Simulation summary

## hafnium titanium oxide Hf₃TiO₈ [#121], neutral hafnium-site vacancy (VHf) (8-fold site), 24-atom host supercell
GGA-PBEsol results
average outward breathing displacement of the defect's nearest neighbours: 0.206 Å
largest displacement magnitude among host-lattice atoms: 0.355 Å

## ruthenium cobalt silicide RuCoSi₂ [#4]
PET-OMat-S (machine-learned potential) results
bulk modulus K: 204 GPa

## tantalum niobium carbide TaNbC₂ [#123], (110) slab, 4.5 Å thick film
GGA-PBEsol results
mean NN distance: 2.131 Å
film thickness (nucleus to nucleus): 2.267 Å
smallest interatomic separation: 2.115 Å

## Sr2HfRuO6 [I4/m], Pb substituting for Sr, 1 in 6
GGA-PBEsol results
largest single-site spin moment (m_max): 1.058 Bohr magnetons

## tungsten molybdenum silicide W₃Mo₂Si₁₀ [#69], (010) slab, 7.8 Å thick film
WC results
remark: doubtful
electronic DOS in a window of about ±0.2 eV centered on the Fermi energy: 0.597 states/eV per atom

## Ge₃Si₃N₈ [#5], neutral germanium-site vacancy (VGe) (site 2 of 2), 28-atom cell, chemical potentials of the pure elements
PBE+D3(BJ) results
remark: doubtful: it includes the strain energy of another functional's geometry
formation energy: 8.2 eV

## β-trisilicon tetranitride, (0001) slab, 7.3 Å thick film
GGA-PBE results
conduction band minimum below the vacuum level: 3.9 eV
observed: Si3N4 (amorphous): electron affinity = 2.1 eV

## niobium iron boride NbFeB [#157], neutral boron-site vacancy (VB) (6-fold site), 27-atom host supercell
GGA-PBE results
electronic DOS in a window of about ±0.4 eV centered on the Fermi energy: 0.505 states/eV per atom
spin polarisation near the Fermi level: 11.17 %
largest single-site spin moment (m_max): 0.454 Bohr magnetons

## monoclinic InGaO3 [C2/m], (100) surface, 12.7 Å film
HSE06@PBE results
remark: doubtful: differences from other cells or methods may come from unequal k-meshes, smearings or other settings
calculated band gap E_g: 3.4 eV
observed: bulk InGaO3 (β-Ga2O3 type, C2/m): band gap = 3.3 eV (approximate)

## CaC2-II [C2/c]
r²SCAN results
calculated band gap E_g: 2.3 eV

## fluorite-type titanium(II) hydride, neutral hydrogen-site vacancy (VH), 48-atom host supercell
r2SCAN+rVV10 results
electronic DOS in a window of about ±0.4 eV centered on the Fermi energy: 0.459 states/eV per atom

## MnNiP₂S₆ [#5]
rev-vdW-DF2 results
calculated largest E_g near the Fermi energy: 0.242 eV
calculated highest occupied to lowest unoccupied eigenvalue gap: 0.242 eV

## SiGe11 [P3m1], In substituting for Si, 1 in 4
SevenNet-l3i5 (machine-learned potential) results
energy of substitution: 0.4 eV

## zinc-blende aluminum monophosphide [#216], (110) slab, 11.7 Å thick film
MS2 results
remark: doubtful: it includes the strain energy of another functional's geometry
surface energy σ: 1.1 J/m2

## Pt₂S₂SeTe [#156], substitutional bromine on the sulfur site (BrS) (site 2 of 2), substitution level 1/8
PBE+D3(BJ) results
lattice parameter a: 3.776 Å
lattice parameter c: 9.674 Å
⟨d⟩ from the doped site to its 3 NNs: 2.647 Å
ΔV/V (per-atom volumes): 2.233 %

## PbSiC2 [P63mc], (11-20) surface, 5.1 Å film
SevenNet-l3i5 (machine-learned potential) results
surface energy σ: 0.6 J/m2